Calculated properties

rev-vdW-DF2 predicts that the breakup of surface-bound CH2N into an adsorbed CH2 fragment and one nitrogen adatom on the scandium/silicon-terminated (010) face of ScSi (c the shortest axis, b the longest) has a C-N distance in the transition state (breaking bond) of 2.04 Å, a magnitude of the transition state's imaginary frequency (rigid slab) of 616 cm-1, a net Bader charge on the adsorbate in the transition state of -2.35 e and a zero-point correction to the forward barrier of -0.08 eV.
rev-vdW-DF2 gives the decomposition of adsorbed HCN to adsorbed CH and adsorbed N on silicon-terminated tetragonal WSi2(112) with 12.1 preadsorbed nitrogen atoms per square nanometer (simulation cell of 1.24 nm² in the surface plane) (remark: the layer has a lower arrangement that the search missed; the barrier may be too high, as the path starts above the reactants' lowest state; the saddle has no imaginary mode on a rigid slab; the surface itself rearranges; counts from the reactant's rearranged layer; the top may be too high, as its layer is in a higher form than the reactant's; may include a further rebuilding of the surface; a lower path, on which other bonds change too, may exist; the barrier may be too low, as DFT didn't follow the whole path) a C-N distance in the transition state (breaking bond) of 2.21 Å, a net Bader charge on the adsorbate in the transition state of -2.79 e and a zero-point correction to the forward barrier of -0.04 eV.
rev-vdW-DF2 predicts that the reaction CH3CH(CH3)NC(CH3)NC(CH3)CH3* → CH3CH(CH3)NC(CH3)N* + CH3CCH3* on Al/Cu-terminated θ-CuAl2(101) has a C-N distance in the transition state (breaking bond) of 2.42 Å, a magnitude of the transition state's imaginary frequency (rigid slab) of 204 cm-1, a net Bader charge on the adsorbate in the transition state of -1.81 e and a zero-point correction to the forward barrier of -0.11 eV.
rev-vdW-DF2 predicts that splitting of CHNH2* into NH2* + CH* on the mixed aluminum/ruthenium-terminated RuAl(110) surface has a C-N distance in the transition state (breaking bond) of 2.04 Å, a magnitude of the transition state's imaginary frequency (rigid slab) of 372 cm-1, a net Bader charge on the adsorbate in the transition state of -0.92 e and a zero-point correction to the forward barrier of -0.09 eV.